Simulation summary

Within optB88-vdW on rev-vdW-DF2 geometries, an ordered monolayer of the alcohol C4H10O (R-OH → RO* + ½ H2, R = butyl) on bare Cu(111) surface (3.64 molecules per nm², 1 per cell) (remark: not checked against measurements; noisy by about 0.05 eV) is found to have a work function Φ of the uncoated substrate of 5.08 eV.
An ordered monolayer of the carboxylic acid C13H26O2 (R-COOH → RCOO* + ½ H2, R = dodecyl) on bare Mo(110) (4.77 molecules per nm², 1 per cell) was studied in r2SCAN+rVV10 on rev-vdW-DF2 geometries (remark: not checked against measurements), where its work function Φ of the uncoated substrate equals 4.76 eV.
An ordered monolayer of the alkyne C14H26 (R-C≡CH → RCC* + ½ H2, R = dodecyl) on bare W(110) (4.72 molecules per nm², 1 per cell) was studied in optB88-vdW on rev-vdW-DF2 geometries (remark: not checked against measurements; noisy by about 0.05 eV), where its work function Φ of the uncoated substrate equals 5.07 eV.
An ordered monolayer of the thiol C6HF5S (R-SH → RS* + ½ H2, R = pentafluorophenyl) on bare Au(111) surface (3.43 molecules per nm², 2 per cell) was studied in r2SCAN+rVV10 on rev-vdW-DF2 geometries (remark: not checked against measurements; without the herringbone reconstruction), where its work function Φ of the uncoated substrate equals 5.28 eV.